First-principles data

* Hf3SeS in P4/nmm: r2SCAN+D4 total magnetic moment per atom 0.00 μB/atom
* silver cobalt titanium oxide (Ag3Co3TiO8) in P2/m: r2SCAN+U+rVV10 total magnetic moment per atom 0.00 μB/atom
* Hf2N2Te in P63/mmc: r2SCAN total magnetic moment per atom 0.00 μB/atom
* Cr2B2P in C2/m: r2SCAN total magnetic moment per atom 0.00 μB/atom
* molybdenum trioxide in P31c: r2SCAN+U total magnetic moment per atom 0.00 μB/atom
* rubidium yttrium telluride (RbY7Te20) in P-1: r2SCAN+rVV10 total magnetic moment per atom 0.00 μB/atom
* Mg8V15AsO31N in P1: r2SCAN+U (remark: the magnetic order is undecided) total magnetic moment per atom 0.00 μB/atom
* Cs2Mg2SiSe in Pmma: r2SCAN+rVV10 total magnetic moment per atom 0.00 μB/atom
* intermetallic ZrNbGa4 in Pmc21: r2SCAN total magnetic moment per atom 0.00 μB/atom
* Rb2SnNb4B8O24 in P1: r2SCAN total magnetic moment per atom 0.00 μB/atom
* Rb2Ir2Pt2GeSiAs2 in C2: PBEsol total magnetic moment per atom 0.00 μB/atom
* copper molybdenum oxide (Cu3MoO4) in P-1: r2SCAN+U total magnetic moment per atom 0.00 μB/atom